DFT results

amorphous SiO2 surface carrying 4.1 × 10¹⁴ OH/cm², band of the O-H stretch of hydrogen-bonded OH bonded to Si (one mode per cell) at the reacting site before the step O-H* + O-HfCl3* → (O)2HfCl2* + HCl (earlier: HfCl4 binds at O-H and loses Cl as HCl), 1.5 nm² supercell / PBEsol (remark: not checked against measurements; one small patch, and a learned potential made the glass) / infrared band strength per cell for out-of-plane polarisation 37 km/mol
wet-etch step in which HF in water breaks the Ge-O bond of Ge(OH)2F-OSiH3 (cluster model of the oxide formed on SiGe), associative pathway, 3 additional explicit waters, etchant concentration 1 mol/L / ωB97M-V/SMD//B3LYP-D4 (remark: this method missed its lab check) / E_el(reactant complex) − E_el(separated reactants) -39.0 kJ/mol / electronic energy change from the isolated reactants to the first TS (germanium–fluorine bond formation and hydrogen transfer) -40.2 kJ/mol / electronic energy of the first intermediate (adduct) relative to the separated reactants -76.4 kJ/mol / electronic energy of the second transition state relative to the separated reactants (Ge-O forms and H transfer) -41.8 kJ/mol / relative electronic energy of the second intermediate (adduct, separated reactants set to zero) -73.0 kJ/mol / ΔE(TS3) vs. separated reactants (2 H transfers) -42.7 kJ/mol
wurtzite Al0.67Sc0.33N with Ti on 4.17% of the cation sites and C on 4.17% of the anion sites, no applied stress, one quasirandom Al30Sc16Ti2C2N46 supercell, lowest-energy route found for polarity inversion of 48 f.u., path unconstrained / HSE06 on r²SCAN+rVV10 geometries (remark: not checked against measurements) / energy barrier for polarization reversal 66.9 meV per formula unit
bare Ru(0001), tetrakis(dimethylamido)hafnium adsorbed on a full inhibitor layer of acetic acid (bound by AcOH → C2H3O2* + ½ H2; 7.6 per nm²), less one molecule per cell,, 1.57 nm² cell, gas at 10 Pa / transition-state theory on r²SCAN+rVV10 (remark: not checked against measurements; with estimated vibrations) / lg θ_eq for molecular adsorption at 250 °C, with no reactions considered -10.2
aluminium nitride (AlN), point defect As(N), neutral charge state / HSE06 / on-site IFC of As (softest axis) 22.3 eV/Å² / middle eigenvalue of the on-site force-constant matrix of As 23.1 eV/Å² / largest eigenvalue of the on-site force-constant matrix of As 23.1 eV/Å²
hydrogen-terminated 4H-SiC(0001) with one Si-H bond per top-layer Si atom, etch step (*C)3SiH + HF(g) → (*C)2SiHF + *CH (HF breaking the Si-C back bond), 0.98 nm² supercell / HSE06-D3(BJ)//r²SCAN+rVV10 (remark: r2SCAN+rVV10 missed its lab check on barriers; on the hexagonally stacked one of this polytype's two terraces) / intrinsic activation barrier (referenced to the adsorbed reactants) 2.34 eV / E_TS (relative to separated reactants) 2.23 eV / reverse activation energy 1.62 eV
AlMe2Cl adsorbed on fluorinated monoclinic ZrO2(001), with 7.5 bridging F per nm², molecular adsorption, coverage 0.93 nm⁻² / ωB97M-V//r²SCAN+rVV10 (remark: not checked against measurements) / adsorption energy with respect to 1/2 (AlMe2Cl)2(g) -1.40 eV
amorphous In-Ga-Zn-O (In:Ga:Zn = 5:1:6), Zn atom (bonded to 5 O; to 4 O without the defect; 2.54 Å from the defect) at interstitial H (charge -1; as a hydroxyl; nearest metals Zn at 2.4 Å, Zn at 2.5 Å, Zn at 2.5 Å, Ga at 2.7 Å and In at 2.8 Å) / r2SCAN (remark: such values missed their lab check; a learned potential made the glass; it may ionize in a larger cell; metals trap two of the electrons, and in HSE06 such forms are almost never as stable as charge +1; includes a lasting rearrangement of the glass; the sign means little, as η is near 1) / QCC C_Q for Zn-67 -19.1 MHz / EFG asymmetry parameter η 0.98
carbon (C) (space group Fd-3m), C(i)-H(i) pair, charge 0, spin 1/2, about Cs symmetry, nucleus: C with 3 C at 1.32 to 1.42 Å, part of the defect and with the most spin / r²SCAN on HSE06 geometries (remark: in a test radical the isotropic part was over 25% off the all-electron value) / carbon-13 contact hyperfine coupling 136 MHz / b(¹³C) (where A∥ = a + 2b) 82.1 MHz
bare (001) surface of the monoclinic polymorph of HfO2, ordered monolayer of the carboxylic acid C7H6O2 (R-COOH → RCOO* + H*, R = phenyl, H* on a surface anion), 2-molecule cell, 2.53 molecules/nm² / BEEF-vdW on rev-vdW-DF2 geometries (remark: not checked against measurements; includes a rearrangement of the surface) / per-molecule reaction energy ΔE_r (from the uncoated surface and gaseous reactant, ΔE_r < 0 favorable) -2.31 eV
gas-phase silylation reaction MoO2Cl2 + SiH4 → MoO2(SiH3)Cl + HCl / transition-state theory with Eckart tunneling on PBE0-D3(BJ)//ωB97X-D3(BJ) (remark: not checked against measurements) / base-10 logarithm of the limiting high-pressure rate constant k_∞ in cm³ molecule⁻¹ s⁻¹ at 100 °C -33.5 / base-10 logarithm of the limiting high-pressure rate constant k_∞ in cm³ molecule⁻¹ s⁻¹ at 200 °C -29.1 / base-10 logarithm of the limiting high-pressure rate constant k_∞ in cm³ molecule⁻¹ s⁻¹ at 300 °C -26.1 / base-10 logarithm of the limiting high-pressure rate constant k_∞ in cm³ molecule⁻¹ s⁻¹ at 400 °C -24.0
an isolated pair of neutral P and Ar atoms, lowest electronic state found, relative to the separate atoms / scalar-relativistic Hartree-Fock (remark: not checked against measurements) / pair interaction energy at an interatomic distance of 1.6 Å 8.928 eV / pair interaction energy at an interatomic distance of 1.8 Å 5.342 eV / pair interaction energy at an interatomic distance of 2 Å 3.761 eV / pair interaction energy at an interatomic distance of 2.2 Å 2.777 eV / pair interaction energy at an interatomic distance of 2.4 Å 1.652 eV / pair interaction energy at an interatomic distance of 2.6 Å 0.965 eV
amorphous Si3N4 surface with 4.3 NH2 nm⁻² and 4.3 NH nm⁻², reaction [C2H3O2]* + Ru(EtCp)(NC4H4) → EtCp* + [C2H3O2]Ru(NC4H4) (Ru(EtCp)(NC4H4) = (ethylcyclopentadienyl)(pyrrolyl)ruthenium) at a full inhibitor layer of acetic acid (bound by AcOH + NH2* → C2H3O2* + NH3; 4.3 per nm²), in-plane cell area 1.16 nm², pressure of the gas 10 Pa / transition-state theory on r²SCAN+rVV10 (remark: not checked against measurements; from a constrained structure, not a true saddle; its edge-sharing tetrahedra may be unusually reactive; one patch of a glass that a learned potential made; the final products' energy is unknown; the slab has a lower form; with estimated vibrations) / log10 of the net turnover frequency in s⁻¹ at 150 °C, neglecting competing reactions -58.4 / log10 of the net turnover frequency in s⁻¹ at 250 °C, neglecting competing reactions -47.6 / log10 of the net turnover frequency in s⁻¹ at 350 °C, neglecting competing reactions -40.2
wurtzite GaN with Mg on 2.08% of the cation sites and O on 2.08% of the anion sites, zero external stress, random alloy modelled by one Ga47MgN47O SQS / r²SCAN+rVV10 / ECN(O) 4.0 / mean bond length around O 1.998 Å
Ta3B4 (space group Immm), r2SCAN structure, axes a < b < c / PBEsol + Boltzmann transport with a constant mean free path (remark: the same calculation in r2SCAN missed its lab check; a component's sign depends on the scattering that is assumed) / ordinary Hall coefficient for B ∥ a and ω_cτ ≪ 1 at 295 K (R_H < 0 for electrons) -2.38 ×10⁻¹⁰ m³/C / ordinary R_H at 295 K (H ∥ b, low-field limit, negative if electron-like) 0.022 ×10⁻¹⁰ m³/C / low-field ordinary Hall coefficient R_H at 295 K for B ∥ c -1.52 ×10⁻¹⁰ m³/C / directional mean of the ordinary Hall coefficient for ω_cτ ≪ 1 at 295 K (R_H < 0 for electrons) -1.29 ×10⁻¹⁰ m³/C
Σ37 (610)[001] symmetric tilt grain boundary in fcc Ir / r2SCAN (remark: this method missed its lab check) / grain boundary formation energy 1.894 J m-2 / excess volume divided by interface area, δV 0.37 Å
NH2 on mono-Cl-terminated Si(100)-(2×1), both dimer atoms carrying one Cl each, coverage 0.85 per nm², reacted: its N on 2 Si, inserted into a surface bond, and in the surface 1 Si-Si bond opened / r²SCAN+rVV10 (remark: not checked against measurements; electrons probably enter the slab's conduction band, so it's sensitive to the cell and method; other products may be lower) / energy change on reactive adsorption of the gas-phase molecule (negative if exothermic) -2.51 eV
polar dissociation of an isolated ZrF(NH2) molecule to Zr(NH2)⁺ and F⁻ by electron impact / PBE0-D3(BJ)//ωB97X-D3(BJ) (remark: not checked against measurements; a ground state's spin is unsure) / thermochemical threshold E_th(0 K) 9.39 eV
amorphous In-Ga-Zn-O (In:Ga:Zn = 2:1:1), Ga atom (bonded to 4 O at 1.83 to 1.89 Å) (the 2nd highest in coupling of 3 such), defect-free quenched configuration #6 / r2SCAN (remark: such values missed their lab check; a learned potential made the glass) / NQCC C_Q for Ga-71 15.7 MHz / EFG asymmetry parameter η 0.41
indium monophosphide (InP), point defect H(i), charge state -1 / r2SCAN (remark: such values missed their lab check, which had only other elements; one k-point can split like atoms by about 0.3 eV) / defect-induced change in the 3d binding energy of one indium atom 2.1 Å from the center of the defect (initial-state model, relative to the perfect crystal) -0.54 eV / defect-induced change in the 3d binding energy of one indium atom 2.4 Å from the center of the defect (initial-state model, relative to the perfect crystal) -0.34 eV / initial-state contribution to the In 3d XPS binding-energy shift from the pristine crystal, averaged over 2 atoms 2.5 Å from the defect centre -0.34 eV / initial-state contribution to the P 2p XPS binding-energy shift from the pristine crystal, averaged over 3 atoms 3.0 Å from the defect centre -0.42 eV / initial-state contribution to the P 2p XPS binding-energy shift from the pristine crystal, averaged over 3 atoms 3.1 Å from the defect centre -0.31 eV / defect-induced change in the 2p binding energy of one phosphorus atom 4.8 Å from the center of the defect (initial-state model, relative to the perfect crystal) -0.36 eV
decomposition of adsorbed CH2CCH to adsorbed CH2C and adsorbed CH on the Cu(111) surface / harmonic transition-state theory on rev-vdW-DF2 (remark: this method missed its lab check on barriers) / log10 k_f(200 °C) in s⁻¹ -4.6 / log10 k_f(300 °C) in s⁻¹ -1.7 / log10 k_f(400 °C) in s⁻¹ 0.4 / log10 of the reverse reaction rate per site in s⁻¹ at unit coverages and 300 °C 9.6
W/Mo(110) (single adatom) / r²SCAN+rVV10 / adatom–Mo bond length (shortest) at the lowest-barrier diffusion transition state 2.35 Å / h_TS of the easiest hop (zero at the clean surface's outermost atom) 1.83 Å / Bader charge at the saddle point for the most favorable hop -0.18 e / Hirshfeld spin moment (absolute value) of the diffusing adatom at the top of the lowest hopping barrier 0.00 Bohr magnetons
gaseous AsH(NH2)⁺, singlet, cation of: amidohydridoarsenic / ωB97X-D3(BJ) / centre-to-ligand As–H distance 1.521 Å / d(As–N) 1.726 Å / angle between the As–H and As–N bonds 94 deg
the gas-phase reaction Te(tBu)2 + H2O → Te(tBu)(OH) + isobutane / transition-state theory on PBE0-D3(BJ) (remark: not checked against measurements; the barrier from the reactants' complex may be much higher) / log10(k_obs/s⁻¹) under pseudo-first-order conditions, 100 Pa co-reactant, 200 °C -21.7 / log10(k_obs/s⁻¹) under pseudo-first-order conditions, 100 Pa co-reactant, 300 °C -17.4 / log10(k_obs/s⁻¹) under pseudo-first-order conditions, 100 Pa co-reactant, 400 °C -14.4
HfBe2 (space group P6/mmm), r2SCAN structure / HSE06 (remark: the lattice has imaginary phonons at 295 K in one or more functionals) / ⟨v_F⟩ 6.71 ×10⁵ m/s
L12 MgAg3 / PBEsol + Boltzmann transport (remark: the same calculation in r2SCAN missed its lab check) / electron mean free path at 295 K, ρλ/ρ_ph 29.0 nm / current-weighted average mean free path of electrons at 295 K 29.8 nm
hafnium(IV) silicate (HfSiO4) (space group I41/amd), Va(O)-H(i) pair, charge -2, spin 1/2, about C1 symmetry, nucleus: O with 1 Si at 1.72 Å and 2 Hf at 2.09 to 2.21 Å, 3.79 Å from the atom with the most spin / PBEsol on HSE06 geometries / Fermi contact hyperfine coupling a_iso of ¹⁷O -24.9 MHz / ¹⁷O axial hyperfine parameter b with A∥ = a + 2b -2.47 MHz / Voronoi atomic spin population ρ 0.021 electrons
gaseous GeF2Cl, name: chlorodifluorogermyl radical / r²SCAN-D4//ωB97X-D3(BJ) (remark: not checked against measurements) / vertical ionization energy 10.68 eV / adiabatic IE 9.51 eV / VEA 2.78 eV / adiabatic electron affinity E_ea 3.66 eV / vertical detachment energy of the anion 4.25 eV
AlMe3 adsorbed on a free monolayer of MoS2, with one top S in 16 missing, molecular adsorption, coverage 0.72 nm⁻² / ωB97M-V//r²SCAN+rVV10 (remark: not checked against measurements) / adsorption energy with respect to half a free trimethylaluminum dimer -0.23 eV
N-transfer step from adsorbed NCCN to the Rh(111) surface, NCCN* → CCN* + N* / r²SCAN+rVV10//rev-vdW-DF2 (remark: not checked against measurements; the slab's lower magnetic state isn't used) / reaction energy for separately adsorbed reactants and products -1.13 eV
reaction Ti(C6H6)2* → Ti(cyclo[CCHCHCHCHCH])(C6H6)* + H* on Si-terminated C49-TiSi2(021) (axes a < c < b) / RPBE//rev-vdW-DF2 (remark: this method puts whole depositions too far uphill) / reaction energy for separately adsorbed reactants and products -0.73 eV
Re2P (space group Pnma), r2SCAN structure, axes b < a < c / r²SCAN with spin–orbit coupling / areal ballistic conductance for transport normal to the (001) plane 0.538 ×10¹⁵ S/m² / areal ballistic conductance for transport normal to the (100) plane 0.499 ×10¹⁵ S/m² / areal ballistic conductance for transport normal to the (010) plane 0.536 ×10¹⁵ S/m² / areal ballistic conductance for transport normal to the (110) plane 0.519 ×10¹⁵ S/m² / areal ballistic conductance for transport normal to the (101) plane 0.515 ×10¹⁵ S/m² / areal ballistic conductance for transport normal to the (011) plane 0.550 ×10¹⁵ S/m²